Relaxed structures from a DFT study of an O vacancy near the interface of amorphous La2O3 on amorphous HfO2

They can include metastable forms and reference structures, such as a clean host or a free molecule. Learned potentials proposed many of the starting structures, and made any amorphous part.

A periodic cell (Hf80La72O267, charge -1, net moment 1 μB), relaxed in HSE06:
419
Lattice="11 11 0 -11 11 0 0 0 24.8596" pbc="T T T"
La 1.965 9.265 0.042
La -9.044 9.133 0.127
O 4.454 6.16 0.325
Hf -1.373 7.139 0.302
La 1.22 15.686 0.29
O 4.425 17.157 0.302
La 1.155 4.766 0.437
O -2.733 13.175 0.372
O 8.293 13.205 0.373
Hf -1.334 18.108 0.371
O 0.52 7.532 0.797
La -3.406 10.517 0.89
La 7.595 10.546 0.903
O -10.265 10.819 0.879
O 0.722 10.916 0.865
O 0.582 18.337 0.919
La -6.562 12.912 1.099
La 4.41 12.947 1.098
O -2.142 19.538 1.439
O 0.322 2.963 1.527
La -3.4 4.364 1.464
O -2.193 8.495 1.46
O 0.306 14.06 1.499
La -3.449 15.342 1.512
O -1.436 5.583 1.614
O -5.107 8.569 1.575
O 5.918 8.579 1.571
O -1.573 16.66 1.773
O 2.857 8.649 2.008
O -8.106 8.549 2.077
O -4.943 11.553 2.279
O 6.028 11.595 2.267
O 3.807 14.772 2.385
O -6.855 14.696 2.477
La 4.085 5.926 2.841
La 4.058 16.974 2.848
O 1.545 5.661 2.969
La -10.174 11.762 2.978
La 0.806 11.758 2.982
O -4.601 5.721 3.056
O -7.7 11.809 3.13
O -4.579 16.73 3.087
La 0.823 7.886 3.186
La -6.416 9.754 3.233
La 4.579 9.757 3.186
O 3.285 11.811 3.175
La -3.277 7.685 3.45
O -1.457 11.151 3.437
La -3.247 18.69 3.397
La 0.853 18.935 3.39
O -2.834 3.478 3.538
O 9.56 11.219 3.475
La -0.378 4.181 3.612
O -2.836 14.466 3.575
La -0.372 15.254 3.689
O 1.611 16.832 3.761
La -3.39 12.229 4.006
La 7.59 12.235 4.014
O -1.184 7.767 4.429
O 1.135 9.925 4.416
O 1.069 2.57 4.519
O -4.394 9.345 4.52
O 6.652 9.404 4.489
O -9.851 10.003 4.498
O 1.01 13.565 4.519
La 3.5 13.758 4.535
O -1.23 18.864 4.473
La -7.457 13.717 4.557
O 3.967 8.158 4.947
O -7.119 8.18 5.002
O 4.303 15.944 5.033
O 4.227 4.953 5.075
La -4.407 4.516 5.277
O -5.175 13.254 5.291
O 5.806 13.267 5.259
La -4.396 15.513 5.291
La -1.067 10.014 5.627
La 9.913 10.093 5.69
O -0.817 4.369 5.826
O -3.642 6.64 5.831
O -3.641 17.65 5.795
O -0.918 15.369 5.88
La 2.713 10.463 6.155
O -2.525 11.793 6.151
O 8.459 11.889 6.19
La -8.32 10.442 6.259
La 2.638 17.363 6.348
La 2.779 6.467 6.519
La -5.313 8.221 6.548
La 5.803 8.311 6.467
O 0.712 18.61 6.518
La -1.34 6.503 6.635
O 0.746 7.501 6.579
La -1.373 17.566 6.621
O 2.876 12.915 6.715
O -8.119 12.904 6.77
La 0.571 2.674 6.889
La 0.556 13.605 6.895
O -5.895 10.436 7.131
O 5.125 10.477 7.103
O 0.647 10.816 7.084
O -10.387 10.835 7.198
La -4.381 12.206 7.405
La 6.591 12.251 7.428
O -1.75 8.763 7.65
O 1.702 15.509 7.646
O -1.905 19.822 7.589
O 1.803 4.516 7.682
O 3.103 8.732 7.731
O -7.91 8.683 7.844
O -4.397 14.528 7.898
O 6.441 14.554 7.92
O 4.318 16.817 7.921
O 4.412 5.787 7.998
La -7.015 14.47 8.285
La 3.907 14.479 8.291
La 0.704 8.882 8.498
La 0.687 19.802 8.542
O -1.35 5.78 8.906
O -1.411 17.13 8.965
O -5.043 8.148 9.096
O 5.95 8.108 9.122
O 0.338 2.443 9.298
La 4.426 9.95 9.342
O 0.574 13.27 9.266
La -6.624 9.957 9.388
O -3.464 11.243 9.438
O 7.419 11.168 9.504
O -6.526 12.356 9.517
La -3.342 4.8 9.566
La 8.11 8.888 9.647
La -2.89 9.023 9.634
O 4.516 12.358 9.564
La -3.202 15.768 9.561
La 0.69 4.966 9.869
La 0.579 15.896 9.918
O 1.818 7.066 9.96
O -8.888 10.287 9.995
O 2.192 10.278 9.996
La 3.972 17.627 9.99
O 1.71 18.067 10.014
La 4.115 6.555 10.09
La 9.653 11.951 10.167
La -1.274 12.055 10.222
O -0.684 9.663 10.333
O -0.735 20.615 10.339
O 2.876 3.857 10.388
O 2.868 15.037 10.363
O -1.623 14.464 10.464
O -2.35 3.098 10.575
La -8.93 12.457 10.555
La 2.172 12.392 10.702
O -5.064 15.209 10.929
O 5.834 15.137 11.139
La 6.217 12.828 11.296
La -5.052 12.833 11.364
O 3.962 8.49 11.578
O -7.069 8.584 11.559
La 1.376 8.817 11.726
O -3.11 5.893 11.791
La 1.312 19.848 11.774
O -2.945 16.502 12.049
O -2.748 12.383 12.101
O 0.091 1.347 12.177
O 8.366 12.031 12.173
O 0.07 12.365 12.173
O -0.227 7.152 12.328
O 7.635 9.368 12.346
O -3.288 9.632 12.256
O -7.32 12.476 12.313
O 0.877 4.654 12.372
O 4.286 5.766 12.421
O 3.852 12.672 12.376
O 0.933 15.677 12.396
O 4.42 16.913 12.355
O -0.208 18.131 12.384
La 3.153 14.932 12.741
La -1.445 3.187 12.844
Hf -4.637 5.149 12.839
La -1.492 14.393 12.842
Hf -4.736 15.985 12.801
La 3.057 3.756 12.881
La -2.354 7.728 13.071
O 2.018 10.72 13.173
La -2.345 18.507 13.163
Hf -6.761 7.715 13.326
O -9.046 10.602 13.339
O 7.174 14.272 13.325
Hf 4.209 7.617 13.362
O 2.189 7.475 13.565
Hf 7.977 10.825 13.617
Hf -2.977 11.095 13.571
O 6.006 11.718 13.574
O -5.026 11.775 13.565
O 2.246 18.471 13.556
O 6.206 7.079 13.654
O -4.757 7.218 13.661
Hf 0.699 6.16 13.754
Hf 0.757 17.166 13.815
Hf -7.207 11.356 14.015
Hf 3.855 11.351 13.973
Hf 0.346 0.568 14.109
O -1.175 9.934 14.097
Hf 0.378 11.61 14.057
O 9.821 9.875 14.157
O -6.611 9.445 14.439
O 4.377 9.402 14.405
O -1.433 12.574 14.475
O 5.213 15.34 14.477
O -1.43 1.556 14.55
O 1.313 2.275 14.575
O 1.377 13.249 14.596
O -0.456 4.572 14.691
O -5.589 15.533 14.685
O -0.392 15.561 14.722
O -3.136 5.831 14.846
O 2.362 4.992 14.873
Hf -4.822 13.514 14.867
O 2.399 16.007 14.862
O -0.721 7.266 14.996
O -6.891 13.076 14.984
Hf 6.29 13.408 14.954
O -3.036 16.898 14.987
O -0.637 18.241 15.041
O 4.217 12.928 15.094
O -3.366 8.975 15.43
O -6.536 7.05 15.471
O 4.387 7.039 15.483
O 7.656 8.85 15.499
O -3.518 11.779 15.599
Hf 6.47 7.027 15.732
Hf -4.449 7.14 15.746
O 7.478 11.684 15.657
Hf 1.063 3.693 15.934
O 2.718 10.846 15.896
O -8.279 10.906 15.943
Hf 1.148 14.672 15.935
O -2.983 3.235 16.045
Hf -1.302 8.997 16.029
O -2.947 14.319 16.035
Hf -1.597 5.534 16.12
O -0.037 11.041 16.144
Hf 4.129 15.888 16.112
Hf -1.261 19.898 16.095
O -0.017 0.025 16.191
Hf 4.08 4.859 16.165
Hf -1.54 16.433 16.218
Hf -7.061 9.111 16.426
Hf 3.931 9.087 16.41
O 5.126 10.957 16.513
O -5.893 11.077 16.455
Hf 9.259 12.417 16.637
Hf -1.755 12.485 16.593
O 2.823 3.403 16.873
O 0.399 5.655 16.876
O -5.633 14.04 16.879
O 5.459 13.994 16.875
O 2.926 14.419 16.854
O 0.472 16.635 16.889
O -2.312 7.241 17.043
Hf 6.835 10.177 17.041
Hf -4.182 10.301 16.997
O -0.327 13.922 17.141
O -0.314 2.855 17.175
O -5.076 5.571 17.201
O 2.213 8.371 17.207
O 5.727 8.39 17.209
O -5.249 8.483 17.2
Hf -7.251 12.546 17.175
Hf 3.781 12.501 17.168
O -2.084 18.192 17.174
O 2.223 19.376 17.182
O -5.085 16.573 17.263
O -2.188 10.472 17.402
Hf 1.43 10.359 17.524
O 8.826 10.428 17.452
Hf -9.554 10.36 17.574
O 3.352 17.038 17.641
O 3.349 6.026 17.666
O -0.178 8.986 17.705
Hf -3.918 14.643 17.814
Hf 7.124 14.644 17.845
O -0.133 19.978 17.771
O -2.256 4.911 17.99
O 1.835 12.388 18.015
O -9.144 12.357 18.107
O -2.281 15.873 18.071
O -3.107 12.812 18.168
O 7.951 12.826 18.224
Hf 1.432 6.58 18.31
O -7.502 10.294 18.267
O 3.464 10.33 18.265
Hf 1.446 17.595 18.312
O 1.418 4.522 19.027
Hf -6.161 6.236 18.973
Hf 4.848 6.252 18.995
O -4.763 10.329 18.961
O 6.241 10.266 18.988
O 1.427 15.507 19.026
O -6.401 12.694 19.143
O 4.624 12.669 19.147
O -0.86 1.035 19.222
Hf 0.57 2.636 19.181
Hf -2.12 6.53 19.171
O -2.523 8.512 19.228
O -0.892 12.067 19.155
Hf 0.565 13.632 19.157
Hf -2.098 17.52 19.206
O 8.477 8.504 19.279
Hf -1.16 10.027 19.307
Hf 9.863 10.003 19.358
O 0.914 10.313 19.545
O -4.152 6.526 19.612
O -0.151 6.965 19.628
O -10.049 10.279 19.597
O -4.144 17.52 19.692
O -0.128 17.949 19.672
O -3.998 14.404 19.83
O 4.451 15.548 19.846
O 4.433 4.567 19.873
Hf -6.531 10.803 19.94
Hf 4.469 10.773 19.939
O 7.026 14.415 19.855
O 2.707 6.653 20.1
O -6.215 7.93 20.09
O 4.787 7.941 20.105
Hf -4.324 8.642 20.126
O 2.726 17.63 20.099
Hf 6.695 8.62 20.202
O -1.064 3.317 20.322
Hf -2.57 12.872 20.333
O -1.068 14.318 20.308
Hf 8.455 12.857 20.365
Hf 2.429 4.688 20.847
O 8.476 10.74 20.821
O -2.539 10.762 20.767
O 1.713 13.601 20.839
Hf -5.749 13.848 20.799
Hf 5.268 13.833 20.787
Hf 2.433 15.665 20.832
O 1.71 2.639 20.866
O 3.142 9.645 21.138
O -0.67 9.134 21.236
O -7.823 9.652 21.186
O -1.94 5.883 21.274
O -1.916 16.866 21.326
O -0.641 20.116 21.277
O -5.251 9.975 21.394
O 5.729 9.957 21.419
O 0.637 5.227 21.507
Hf -9.754 9.949 21.502
Hf 1.216 9.951 21.452
O 0.655 16.206 21.534
O -4.289 12.699 21.639
O 4.125 12.047 21.659
O -6.877 12.068 21.653
O 6.717 12.689 21.652
Hf -7.386 7.638 21.85
Hf 3.603 7.655 21.85
O -3.464 7.958 21.786
Hf -0.194 7.034 21.927
O 7.587 7.953 21.857
O 3.734 14.49 22.029
Hf -0.171 18.018 21.959
O -7.278 14.504 22.063
Hf -0.87 4.045 22.29
Hf -0.894 15.037 22.269
O -4.892 15.243 22.305
O 6.121 15.243 22.308
O -1.898 2.202 22.425
O 1.525 8.14 22.421
O -1.908 13.194 22.404
O 1.555 19.116 22.443
Hf -3.644 5.955 22.488
Hf -2.455 9.584 22.514
Hf -3.648 16.939 22.505
O 2.997 5.855 22.594
Hf 8.611 9.566 22.562
O 2.997 16.832 22.599
O -5.624 6.682 22.696
O 5.381 6.695 22.705
O 1.109 11.421 22.7
O -9.909 11.457 22.696
Hf 2.485 13.004 22.818
Hf -8.535 13.045 22.854
Hf -6.021 10.714 23.112
Hf 5.016 10.724 23.132
O -1.345 8.075 23.333
O 0.643 3.136 23.396
O -2.6 4.411 23.407
O 0.651 14.117 23.366
O -2.607 15.388 23.415
O -1.239 19.098 23.414
Hf -3.744 13.573 23.49
Hf 7.278 13.581 23.494
Hf 4.495 4.768 23.642
O 4.115 8.833 23.647
Hf 4.516 15.765 23.616
O -0.381 5.771 23.662
O -6.897 8.82 23.661
O -0.388 16.736 23.691
O -4.313 9.433 23.83
O 6.698 9.454 23.849
O -1.916 10.726 23.962
O 9.076 10.758 23.99
O -7.631 11.602 24.12
O 3.385 11.583 24.14
O -4.939 11.971 24.194
O 6.072 12.001 24.212
O 3.064 3.435 24.443
O -3.587 6.626 24.441
O 3.086 14.382 24.379
O -3.572 17.629 24.448
La -0.506 1.44 24.594
Hf 5.693 7.748 24.641
La -0.548 12.46 24.578
Hf -5.323 7.744 24.651
O -5.131 14.622 24.756
O 5.871 14.638 24.78

A periodic cell (Hf80La72O267, charge -2), relaxed in HSE06:
419
Lattice="11 11 0 -11 11 0 0 0 24.8596" pbc="T T T"
La 1.962 9.272 0.039
La -9.046 9.129 0.131
O 4.459 6.16 0.331
Hf -1.372 7.142 0.304
La 1.222 15.687 0.294
O 4.425 17.158 0.303
La 1.161 4.773 0.44
O -2.735 13.174 0.372
O 8.294 13.211 0.376
Hf -1.332 18.106 0.377
O 0.517 7.54 0.805
La -3.406 10.517 0.885
La 7.598 10.545 0.909
O -10.264 10.819 0.878
O 0.723 10.926 0.862
O 0.582 18.336 0.931
La -6.56 12.912 1.098
La 4.414 12.947 1.1
O -2.146 19.536 1.441
O 0.326 2.965 1.526
La -3.401 4.368 1.469
O -2.202 8.497 1.456
O 0.31 14.061 1.503
La -3.454 15.341 1.521
O -1.437 5.585 1.614
O -5.111 8.568 1.577
O 5.918 8.578 1.574
O -1.573 16.654 1.775
O 2.855 8.668 2.004
O -8.104 8.549 2.079
O -4.942 11.549 2.274
O 6.03 11.595 2.268
O 3.817 14.776 2.386
O -6.83 14.694 2.483
La 4.066 16.98 2.85
La 4.104 5.926 2.861
O 1.553 5.655 2.958
La -10.169 11.763 2.978
La 0.812 11.759 2.982
O -4.596 5.726 3.058
O -7.697 11.811 3.113
O -4.568 16.732 3.091
La 0.841 7.883 3.196
La -6.413 9.757 3.234
La 4.582 9.754 3.188
O 3.29 11.817 3.181
O -1.447 11.146 3.427
La -3.243 18.689 3.405
La 0.869 18.936 3.41
O -2.834 3.478 3.54
La -3.273 7.689 3.455
O 9.562 11.224 3.472
La -0.374 4.18 3.608
O -2.822 14.463 3.58
La -0.372 15.254 3.692
O 1.62 16.827 3.764
La -3.383 12.224 3.999
La 7.591 12.235 4.019
O -1.175 7.769 4.423
O 1.151 9.927 4.417
O 1.075 2.571 4.512
O -4.392 9.349 4.52
O 6.656 9.407 4.489
O -9.839 10.012 4.502
O 1.012 13.565 4.521
La 3.504 13.767 4.534
O -1.221 18.868 4.473
La -7.446 13.71 4.558
O 3.991 8.103 4.908
O -7.118 8.181 5.002
O 4.311 15.948 5.034
O 4.242 4.932 5.088
La -4.401 4.515 5.29
O -5.169 13.237 5.279
O 5.807 13.269 5.259
La -4.38 15.496 5.325
La -1.056 10.017 5.626
La 9.923 10.101 5.696
O -0.816 4.364 5.82
O -3.638 6.644 5.833
O -3.63 17.65 5.799
O -0.914 15.377 5.886
O -2.515 11.794 6.132
La 2.723 10.491 6.156
O 8.468 11.896 6.191
La -8.31 10.44 6.274
La 2.65 17.361 6.354
La 2.791 6.46 6.522
La 5.803 8.302 6.466
O 0.729 18.62 6.507
La -1.332 6.5 6.633
O 0.757 7.487 6.566
La -5.315 8.224 6.56
La -1.362 17.578 6.624
O 2.883 12.921 6.716
O -8.115 12.894 6.767
La 0.574 2.676 6.886
La 0.561 13.614 6.901
O -5.89 10.437 7.133
O 5.139 10.475 7.095
O 0.659 10.825 7.08
O -10.379 10.834 7.206
La -4.366 12.202 7.405
La 6.6 12.245 7.438
O -1.719 8.749 7.631
O 1.711 15.517 7.643
O -1.899 19.83 7.575
O 1.815 4.507 7.669
O 3.113 8.746 7.697
O -4.366 14.545 7.838
O -7.884 8.671 7.856
O 6.449 14.555 7.913
O 4.335 16.814 7.922
O 4.421 5.792 7.994
La -7.001 14.473 8.278
La 3.916 14.478 8.299
La 0.726 8.876 8.484
La 0.707 19.795 8.548
O -1.35 5.78 8.904
O -1.409 17.188 8.976
O 5.969 8.099 9.111
O -5.038 8.152 9.095
O 0.315 2.448 9.285
La 4.442 9.931 9.342
O 0.597 13.274 9.26
La -6.598 9.977 9.409
O -3.386 11.192 9.353
O 7.433 11.149 9.497
O -6.503 12.376 9.497
La -3.337 4.796 9.572
La 8.134 8.857 9.643
La -2.856 9.001 9.626
O 4.537 12.348 9.558
La -3.191 15.784 9.55
La 0.704 4.971 9.873
O 1.837 7.056 9.945
La 0.589 15.898 9.936
O -8.869 10.284 9.989
O 2.214 10.27 9.986
La 3.985 17.643 9.985
O 1.721 18.065 10.012
La 4.157 6.505 10.119
La 9.651 11.94 10.165
La -1.271 12.057 10.206
O -0.658 9.653 10.315
O -0.718 20.613 10.33
O 2.869 3.83 10.373
O -1.608 14.473 10.439
O 2.876 15.03 10.358
La -8.935 12.471 10.525
O -2.367 3.084 10.579
La 2.177 12.381 10.702
O -5.102 15.357 10.828
O 5.839 15.131 11.146
La 6.229 12.823 11.302
La -5.1 12.921 11.413
O 3.974 8.465 11.574
O -7.061 8.589 11.564
La 1.383 8.808 11.712
O -3.114 5.903 11.787
La 1.318 19.854 11.781
O -2.751 12.382 12.052
O -2.938 16.476 12.051
O 0.102 1.334 12.176
O -3.282 9.642 12.246
O 8.372 12.016 12.17
O 0.081 12.343 12.152
O -0.237 7.168 12.32
O 7.651 9.352 12.349
O -7.36 12.421 12.294
O 0.835 4.656 12.358
O 3.856 12.666 12.375
O 0.963 15.691 12.386
O 4.434 16.916 12.351
O -0.203 18.133 12.381
O 4.227 5.748 12.459
La 3.168 14.934 12.733
La -1.426 3.177 12.843
Hf -4.627 5.149 12.845
La -1.555 14.413 12.83
Hf -4.777 15.969 12.78
La 3.064 3.704 12.937
La -2.361 7.752 13.071
O 2.023 10.709 13.168
La -2.351 18.476 13.165
Hf -6.756 7.714 13.329
O 7.184 14.27 13.328
Hf 4.192 7.602 13.368
O -9.055 10.572 13.373
O -5.042 11.77 13.542
O 2.168 7.484 13.565
Hf 7.985 10.812 13.617
Hf -2.995 11.133 13.552
O 6.011 11.711 13.571
O 2.253 18.467 13.555
Hf 0.688 6.156 13.735
O 6.191 7.076 13.65
O -4.753 7.223 13.667
Hf 0.763 17.164 13.813
Hf 3.853 11.345 13.972
Hf -7.199 11.35 14.008
Hf 0.371 11.607 14.03
Hf 0.347 0.558 14.12
O -1.181 9.943 14.09
O 9.821 9.868 14.174
O -6.607 9.438 14.448
O 4.372 9.398 14.408
O -1.442 1.542 14.543
O -1.433 12.58 14.452
O 5.215 15.331 14.476
O 1.28 2.283 14.584
O 1.392 13.23 14.586
O -0.466 4.58 14.697
O -0.381 15.55 14.714
O -5.545 15.609 14.74
Hf -4.861 13.573 14.796
O 2.346 4.998 14.888
O -3.146 5.825 14.853
O 2.407 16.001 14.86
O -0.728 7.273 14.996
O -6.932 13.092 14.96
Hf 6.297 13.399 14.953
O -3.016 16.915 15.003
O -0.621 18.236 15.037
O 4.228 12.915 15.1
O -3.37 8.983 15.431
O -6.532 7.043 15.476
O 4.361 7.04 15.492
O 7.659 8.82 15.518
O -3.519 11.797 15.587
Hf 6.45 6.994 15.72
O 7.475 11.664 15.66
Hf -4.448 7.147 15.752
Hf 1.046 3.702 15.944
O 2.723 10.843 15.902
Hf 1.156 14.659 15.915
O -2.989 3.212 16.045
Hf -1.304 9.02 16.019
O -8.28 10.91 15.951
O -2.876 14.366 16.049
Hf -1.597 5.561 16.117
O -0.039 11.042 16.135
Hf 4.134 15.882 16.113
Hf -1.262 19.862 16.1
O -0.013 0.046 16.203
Hf 4.066 4.869 16.176
Hf -1.542 16.384 16.23
Hf -7.062 9.113 16.431
Hf 3.931 9.079 16.413
O -5.9 11.088 16.445
O 5.13 10.942 16.526
Hf 9.257 12.405 16.63
Hf -1.757 12.497 16.564
O 2.808 3.406 16.88
O 0.39 5.661 16.892
O -5.648 14.047 16.862
O 5.462 13.99 16.878
O 2.928 14.411 16.851
O 0.476 16.62 16.89
O -2.324 7.254 17.045
Hf 6.839 10.153 17.042
Hf -4.182 10.323 16.983
O -0.313 13.918 17.139
O -0.319 2.847 17.189
O -5.077 5.569 17.207
O 2.208 8.369 17.214
O 5.723 8.37 17.208
O -5.248 8.494 17.2
Hf 3.786 12.492 17.169
Hf -7.256 12.555 17.164
O -2.041 18.165 17.192
O 2.222 19.372 17.18
O -5.085 16.573 17.289
O -2.188 10.481 17.398
Hf 1.429 10.359 17.52
O 8.827 10.427 17.46
Hf -9.553 10.362 17.574
O 3.352 17.031 17.644
O 3.35 6.029 17.686
O -0.183 8.993 17.701
Hf -3.921 14.627 17.793
Hf 7.13 14.638 17.843
O -0.132 19.981 17.772
O -2.26 4.918 17.981
O 1.838 12.383 18.021
O -9.141 12.355 18.121
O -2.289 15.862 18.098
O -3.104 12.804 18.154
O 7.969 12.827 18.235
Hf 1.432 6.587 18.318
O -7.5 10.286 18.27
O 3.461 10.325 18.272
Hf 1.444 17.588 18.307
O 1.417 4.525 19.036
Hf -6.161 6.234 18.975
Hf 4.861 6.253 19.003
O -4.763 10.338 18.954
O 6.241 10.255 18.991
O 1.429 15.507 19.034
O -6.403 12.699 19.139
Hf 0.569 2.635 19.185
Hf -2.123 6.534 19.168
O -2.521 8.514 19.231
O -0.889 12.07 19.176
O 4.628 12.664 19.151
Hf 0.567 13.631 19.155
Hf -2.092 17.514 19.209
O -0.851 1.029 19.26
O 8.475 8.501 19.277
Hf -1.16 10.031 19.303
Hf 9.865 9.998 19.36
O 0.914 10.307 19.543
O -4.151 6.529 19.613
O -0.154 6.971 19.633
O -10.044 10.267 19.598
O -4.138 17.519 19.723
O -0.122 17.948 19.679
O -4.005 14.397 19.816
O 4.428 4.574 19.886
Hf -6.53 10.809 19.934
Hf 4.471 10.767 19.94
O 7.024 14.412 19.855
O 4.451 15.546 19.851
O 2.697 6.662 20.115
O -6.213 7.931 20.09
O 4.79 7.944 20.11
Hf -4.325 8.65 20.119
O 2.73 17.628 20.102
Hf 6.701 8.62 20.214
O -1.066 3.323 20.326
Hf -2.571 12.877 20.328
O -1.067 14.324 20.31
Hf 8.459 12.856 20.369
O 8.468 10.732 20.827
O -2.546 10.763 20.764
O 1.714 13.6 20.842
Hf 5.27 13.831 20.787
Hf -5.75 13.851 20.796
Hf 2.435 15.665 20.835
O 1.709 2.644 20.874
Hf 2.428 4.692 20.852
O 3.141 9.645 21.143
O -0.673 9.14 21.238
O -7.818 9.657 21.192
O -1.941 5.887 21.275
O -1.908 16.868 21.337
O -0.64 20.116 21.282
O -5.25 9.981 21.39
O 5.728 9.957 21.426
O 0.635 5.232 21.512
Hf -9.75 9.95 21.503
Hf 1.215 9.953 21.45
O 0.659 16.206 21.542
O -4.288 12.705 21.638
O 4.127 12.046 21.663
O -6.878 12.073 21.65
O 6.719 12.691 21.657
Hf -7.384 7.639 21.848
O -3.469 7.963 21.783
Hf -0.197 7.038 21.928
Hf 3.6 7.656 21.852
O 7.596 7.956 21.87
O 3.736 14.489 22.032
Hf -0.168 18.019 21.963
O -7.277 14.507 22.068
Hf -0.87 4.049 22.292
Hf -0.893 15.038 22.27
O -4.89 15.245 22.304
O 6.122 15.246 22.31
O -1.894 2.203 22.432
O 1.521 8.145 22.426
O -1.908 13.195 22.403
O 1.559 19.117 22.444
Hf -3.645 5.96 22.486
Hf -2.458 9.587 22.508
Hf -3.647 16.94 22.502
O 2.994 5.858 22.606
Hf 8.62 9.568 22.569
O 2.999 16.833 22.603
O -5.625 6.684 22.696
O 5.38 6.697 22.707
O 1.111 11.422 22.702
O -9.911 11.46 22.694
Hf 2.486 13.004 22.819
Hf -8.536 13.049 22.855
Hf -6.025 10.715 23.108
Hf 5.018 10.725 23.137
O -1.351 8.075 23.332
O 0.644 3.141 23.399
O -2.6 4.415 23.406
O 0.652 14.117 23.37
O -2.607 15.389 23.414
O -1.225 19.105 23.424
Hf -3.744 13.575 23.488
Hf 7.279 13.583 23.497
Hf 4.497 4.771 23.644
Hf 4.517 15.766 23.616
O -0.38 5.776 23.666
O -6.898 8.821 23.663
O 4.115 8.835 23.653
O -0.386 16.737 23.698
O -4.317 9.434 23.828
O 6.699 9.457 23.856
O -1.916 10.727 23.958
O 9.077 10.762 23.998
O -7.632 11.604 24.118
O 3.386 11.584 24.144
O -4.941 11.972 24.188
O 6.073 12.004 24.216
O 3.066 3.438 24.448
O -3.59 6.627 24.44
O 3.088 14.383 24.381
O -3.57 17.629 24.447
La -0.504 1.445 24.596
Hf 5.695 7.748 24.644
La -0.55 12.463 24.578
Hf -5.324 7.746 24.651
O -5.128 14.624 24.755
O 5.873 14.639 24.782
